r2SCAN+rVV10 predicts that hexagonal Mn3Ge has a cohesive energy of 3.75 eV per atom. r2SCAN predicts that L12 FePd3 has a cohesive energy of 4.40 eV per atom. r2SCAN+rVV10 gives barium nickel fluoride (BaNiF4) (No. 36) a cohesive energy of 5.06 eV per atom. diffusion Monte Carlo predicts that α-tungsten hexachloride (structure relaxed with r2SCAN+rVV10) has a cohesive energy of 3.13 eV per atom. RPA predicts that gold monoselenide (AuSe) (No. 12) (structure relaxed with r2SCAN+rVV10) has a cohesive energy of 2.88 eV per atom. r2SCAN+rVV10 gives Cs2Ba3(P2O7)2 (P212121) a cohesive energy of 5.60 eV per atom. r2SCAN predicts that LaTi2Al20 (No. 227) has a cohesive energy of 3.96 eV per atom. r2SCAN+rVV10 predicts that Ti2CS MAX phase has a cohesive energy of 6.62 eV per atom. r2SCAN predicts that cesium nitrate (CsNO3) (No. 144) has a cohesive energy of 3.87 eV per atom. r2SCAN predicts that α-cadmium arsenide (No. 142) has a cohesive energy of 1.97 eV per atom. r2SCAN predicts that BaMn2Sb2 (No. 139) has a cohesive energy of 3.46 eV per atom. r2SCAN gives Tl4Ta2S11 (P-1) a cohesive energy of 3.99 eV per atom. AFQMC predicts that potassium peroxide (K2O2) (No. 64) (geometry optimized with r2SCAN) has a cohesive energy of 3.00 eV per atom. r2SCAN gives Cs5P5Se12 (No. 81) a cohesive energy of 3.05 eV per atom. r2SCAN+rVV10 gives potassium trihydrogen selenite (KH3Se2O6) (No. 60) a cohesive energy of 3.67 eV per atom. r2SCAN gives tetragonal dimanganese boride (No. 140) a cohesive energy of 4.49 eV per atom. r2SCAN predicts that hexagonal La2O3 (P-3m1) has a cohesive energy of 6.95 eV per atom. In experiments on it, the cohesive energy is 7.052 eV per atom (heats of formation). r2SCAN+rVV10 gives SrCd2Sb2 (No. 164) a cohesive energy of 2.68 eV per atom. r2SCAN gives rhombohedral perovskite cesium germanium iodide a cohesive energy of 2.59 eV per atom. r2SCAN gives B20 RuGe (No. 198) a cohesive energy of 5.35 eV per atom. r2SCAN+rVV10 gives antifluorite lithium oxide a cohesive energy of 4.04 eV per atom. In experiments on Li2O (Fm-3m), the cohesive energy is 4.04 eV per atom (cubic, atomization enthalpy at 298 K, thermochemical cycle). r2SCAN gives A15 Nb3Pb (No. 223) a cohesive energy of 5.50 eV per atom. r2SCAN predicts that lead metasilicate (PbSiO3) (No. 13) has a cohesive energy of 5.57 eV per atom. r2SCAN predicts that osmium sesquisilicide (Os2Si3) (No. 60) has a cohesive energy of 6.50 eV per atom.